Formula	Symmetry	Functional	Result
orthorhombic antiperovskite Ca3NP	-	an independent-particle absorption spectrum (r2SCAN+rVV10, shifted to HSE06's gap)	theoretical maximum solar cell efficiency for a film 50 nm thick 5.4 %; optical birefringence at 589 nm 0.057; real refractive index (589 nm) 2.82; calculated blueshift of the optical absorption onset from the electronic band gap 0.13 eV
KBaGeP2	Fmmm	an independent-particle absorption spectrum (r2SCAN+rVV10, shifted to HSE06's gap)	theoretical maximum solar cell efficiency for a film 50 nm thick 18.5 %; optical birefringence at 589 nm 0.562; real refractive index (589 nm) 2.51; calculated blueshift of the optical absorption onset from the electronic band gap 0.15 eV
Na4BaAsP	R3m	an independent-particle absorption spectrum (r2SCAN+rVV10, shifted to HSE06's gap)	theoretical maximum solar cell efficiency for a film 50 nm thick 15.9 %; optical birefringence at 589 nm 0.138; real refractive index (589 nm) 3.37; calculated blueshift of the optical absorption onset from the electronic band gap 0.05 eV
Cs2Au2BrCl5	I4mm	an independent-particle absorption spectrum (r2SCAN+rVV10, shifted to HSE06's gap)	theoretical maximum solar cell efficiency for a film 50 nm thick 27.2 %; optical birefringence at 589 nm 0.347; real refractive index (589 nm) 1.58; calculated blueshift of the optical absorption onset from the electronic band gap 0.05 eV
vacancy-ordered double perovskite rubidium hexabromopalladate(IV)	-	r2SCAN with independent particles and HSE06's gap	theoretical maximum solar cell efficiency for a film 50 nm thick 11.8 %
Cs2P3	Fmmm	an independent-particle absorption spectrum (r2SCAN+rVV10, shifted to HSE06's gap)	theoretical maximum solar cell efficiency for a film 50 nm thick 13.5 %; optical birefringence at 589 nm 1.874; real refractive index (589 nm) 3.38; calculated blueshift of the optical absorption onset from the electronic band gap 0.46 eV
KPd2Se3	R-3m	r2SCAN with independent particles and HSE06's gap	theoretical maximum solar cell efficiency for a film 50 nm thick 22.4 %